r²SCAN run on La3W2N6 (I4/mmm) finished: formation energy per atom = -1.30 eV atom⁻¹